First-principles data

AgCd₂InSe₄ (No. 121) by PET-OMAD-S+D3(BJ) (machine-learned potential) → ΔHf -0.38 eV atom⁻¹
LaAu₂PdGa₂ (No. 164) by PBEsol → ΔHf -0.68 eV atom⁻¹
Cs2CdSnTeSe3 (P21) by r2SCAN → ΔHf -0.96 eV atom⁻¹
Zr2ScRh3 (Immm) by BEEF-vdW (remark: doubtful: it includes the strain energy of another functional's geometry) → ΔHf -0.84 eV atom⁻¹
Ni3C (R-3c) by r2SCAN → ΔHf 0.04 eV atom⁻¹ [measured: Ni3C (hexagonal, R-3c): formation enthalpy = 36 kJ/mol (298 K)]
Fe₂Cu₃Ge (No. 194) by r2SCAN → ΔHf 0.15 eV atom⁻¹
In₂AlSb₃ (No. 63) by r2SCAN (remark: doubtful: it includes the strain energy of another functional's geometry) → ΔHf 0.01 eV atom⁻¹
C₁₈H₁₀Cl₂As₂ (No. 14) by r²SCAN+D3(BJ) → ΔHf 0.02 eV atom⁻¹
Ac₂Lu₄O₈IBr (No. 139) by MACE-MPA-0+D3(BJ) (machine-learned potential) → ΔHf -3.36 eV atom⁻¹
rhombohedral perovskite LaCuO₃ by AM05 → ΔHf -2.06 eV atom⁻¹
Cu₂SnP₂ (No. 122) by rSCAN (remark: doubtful: it includes the strain energy of another functional's geometry) → ΔHf 0.03 eV atom⁻¹
Y₄PdCu₂Zn (No. 166) by MACE-MPA-0 (machine-learned potential) → ΔHf -0.44 eV atom⁻¹
Ti₆C₃N (No. 5) by r2SCAN → ΔHf -1.12 eV atom⁻¹
Hf₃S₂Te₄ (No. 156) by TM (remark: doubtful: it includes the strain energy of another functional's geometry) → ΔHf -1.11 eV atom⁻¹
K₃NaNb₄O₁₂ (No. 229) by PBEsol → ΔHf -2.63 eV atom⁻¹
TiMoWO₉ (No. 99) by HSE06 → ΔHf -1.82 eV atom⁻¹